According to PBE0-D3(BJ)//ωB97X-D3(BJ), the gas-phase dissociative electron attachment e⁻ + SiCl2(OMe) → SiCl(OMe) + Cl⁻ (remark: not checked against measurements) has a thermodynamic threshold (T = 0 K) of -0.67 eV. According to B2GP-PLYP-D3(BJ)//ωB97X-D3(BJ), electron-impact cracking of N₂H gas to N₂⁺ + H + 2e⁻ (parent molecule: diazenyl radical) (remark: not checked against measurements; the neutral has a lower form) has a thermodynamic threshold (T = 0 K) of 15.16 eV. At the r2SCAN-D4//ωB97X-D3(BJ) level, the gas-phase dissociative ionization e⁻ + GeH2FCl → GeH2Cl⁺ + F + 2 e⁻ (remark: not checked against measurements) shows a thermodynamic threshold (T = 0 K) of 13.41 eV. At the B2GP-PLYP-D3(BJ)//ωB97X-D3(BJ) level, the gas-phase ion-pair formation e⁻ + GeCl2(OEt) → GeCl2⁻ + OEt⁺ (rearranged) + e⁻ (remark: not checked against measurements) shows a thermodynamic threshold (T = 0 K) of 6.63 eV. According to r2SCAN-D4//ωB97X-D3(BJ), dissociative electron ionisation of an isolated MnBr molecule (products: Mn, Br⁺, 2 e⁻) (remark: not checked against measurements; includes a large, rough spin-orbit shift) has a thermodynamic threshold (T = 0 K) of 15.34 eV. According to r2SCAN-D4//ωB97X-D3(BJ), the gas-phase EI fragmentation C₂F₅CH₂OH + e⁻ → [CF₃CF₂CH₂O]⁺ (rearrangement ion) + H + 2e⁻ (parent molecule: 2,2,3,3,3-pentafluoro-1-propanol) has a thermodynamic threshold (T = 0 K) of 12.18 eV. At the CCSD(T)//ωB97X-D3(BJ) level, the gas-phase dissociative electron attachment e⁻ + Mg(vinyl)Cl → MgCl⁻ + C2H3 (remark: not checked against measurements) shows a thermodynamic threshold (T = 0 K) of 1.49 eV. At the B2GP-PLYP-D3(BJ)//ωB97X-D3(BJ) level, the gas-phase ion-pair formation e⁻ + TeMe(SiH3) → Te(SiH3)⁻ + CH3⁺ + e⁻ (remark: not checked against measurements) shows a thermodynamic threshold (T = 0 K) of 9.61 eV. At the B2GP-PLYP-D3(BJ)//ωB97X-D3(BJ) level, F⁻ production by DEA to gas-phase SiF(OH)₃ with Si(OH)₃ as the neutral fragment (remark: not checked against measurements) shows a thermodynamic threshold (T = 0 K) of 3.63 eV. According to PBE0-D3(BJ)//ωB97X-D3(BJ), the gas-phase dissociative ionization e⁻ + MnI2 → MnI + I⁺ + 2 e⁻ (remark: not checked against measurements; includes a large, rough spin-orbit shift) has a thermodynamic threshold (T = 0 K) of 13.61 eV. At the PBE0-D3(BJ)//ωB97X-D3(BJ) level, the gas-phase dissociative electron attachment e⁻ + GaO2 → GaO + O⁻ (remark: not checked against measurements) shows a thermodynamic threshold (T = 0 K) of 1.66 eV. According to r2SCAN-D4//ωB97X-D3(BJ), the gas-phase ion-pair formation e⁻ + InMe(PH3) → InMe⁻ + PH3⁺ + e⁻ (remark: not checked against measurements) has a thermodynamic threshold (T = 0 K) of 9.54 eV. According to ωB97M-V//ωB97X-D3(BJ), the gas-phase dissociative ionization e⁻ + SiH3(hmds) → SiH3⁺ + hmds + 2 e⁻ (hmds: bis(trimethylsilyl)amido) (remark: not checked against measurements) has a thermodynamic threshold (T = 0 K) of 12.60 eV. At the CCSD(T)//ωB97X-D3(BJ) level, electron-impact cracking of GeBrI gas to GeBr⁺ + I + 2e⁻ (remark: not checked against measurements) shows a thermodynamic threshold (T = 0 K) of 9.96 eV. According to r2SCAN-D4//ωB97X-D3(BJ), dissociative ionization of gaseous Nb(SiH₃)Cl₄ to NbCl₄⁺ + SiH₃ + 2e⁻ by electron impact (remark: not checked against measurements) has a thermodynamic threshold (T = 0 K) of 8.96 eV. At the PBE0-D3(BJ)//ωB97X-D3(BJ) level, the gas-phase ion-pair formation e⁻ + nPrCHO → CH3CH2CHCHO⁺ (rearranged) + H⁻ + e⁻ (parent molecule: butanal) (remark: not checked against measurements) shows a thermodynamic threshold (T = 0 K) of 9.89 eV. According to B2GP-PLYP-D3(BJ)//ωB97X-D3(BJ), electron-induced dipolar dissociation (DD) of an isolated MoCl molecule into Mo⁺ and Cl⁻ (remark: not checked against measurements) has a thermodynamic threshold (T = 0 K) of 7.30 eV. According to B2GP-PLYP-D3(BJ)//ωB97X-D3(BJ), the dipolar dissociation (DD) channel e⁻ + GeF₂Br → Br⁻ + [GeF₂]⁺ + e⁻ (gas phase) (remark: not checked against measurements) has a thermodynamic threshold (T = 0 K) of 9.35 eV. At the ωB97M-V//ωB97X-D3(BJ) level, the gas-phase dissociative electron attachment e⁻ + Y(vinyl)Cl2 → Y(vinyl)Cl⁻ (rearranged) + Cl (remark: not checked against measurements) shows a thermodynamic threshold (T = 0 K) of 4.44 eV. At the CCSD(T)//ωB97X-D3(BJ) level, the gas-phase dissociative ionization e⁻ + Ni(OMe) → Ni⁺ + OCH3 + 2 e⁻ (remark: not checked against measurements; spin-contaminated) shows a thermodynamic threshold (T = 0 K) of 10.47 eV. According to CCSD(T)//ωB97X-D3(BJ), the O₂⁻ + O dissociation channel of electron attachment to an isolated O₃ molecule (parent molecule: ozone) (remark: not checked against measurements) has a thermodynamic threshold (T = 0 K) of 0.30 eV. At the r2SCAN-D4//ωB97X-D3(BJ) level, the BiF⁻ + O dissociation channel of electron attachment to an isolated BiOF molecule (remark: not checked against measurements) shows a thermodynamic threshold (T = 0 K) of 2.32 eV. According to B2GP-PLYP-D3(BJ)//ωB97X-D3(BJ), the gas-phase dissociative ionization e⁻ + N2F4 → NF2⁺ + NF2 + 2 e⁻ (parent molecule: tetrafluorohydrazine) (remark: this method's mean absolute error is over its lab check's limit) has a thermodynamic threshold (T = 0 K) of 12.32 eV. According to B2GP-PLYP-D3(BJ)//ωB97X-D3(BJ), the gas-phase dissociative ionization e⁻ + Mo(NtBu)2Cl2 → Mo(NtBu)Cl2⁺ + NtBu + 2 e⁻ (remark: not checked against measurements; the double hybrid and the other functionals disagree) has a thermodynamic threshold (T = 0 K) of 12.84 eV.